{"formula": "BaGa2O4", "sg": "Fd-3m", "xc": "DFT (PBEsol)", "average high-frequency dielectric constant": 4.595, "orientationally averaged refractive index in the long-wavelength limit": 2.144, "Δn (ne − no)": 0.000}